non-crystalline InGaZnO4, O atom (bonded to 1 In and 2 Ga; 3.05 Å from the defect) at an O vacancy holding one H (charge -1; as H on metal; the missing O was bonded to 3 In and 1 Ga; nearest metals Ga at 2.0 Å, Ga at 2.2 Å, In at 2.3 Å, In at 2.3 Å and In at 2.9 Å)
functional: r²SCAN
remark: not checked against measurements; a learned potential made the glass; metals trap two of the electrons, and in HSE06 such forms are almost never as stable as charge +1; includes a lasting rearrangement of the glass; without the cell's charged background, about 0.2 eV higher per unit of positive charge; with the core hole its sign may differ
O 1s binding energy shift in the initial-state approximation, relative to the O mean in the pristine film: -0.04 eV
O 1s binding energy shift in the initial-state approximation, relative to the same atom without the defect: -0.07 eV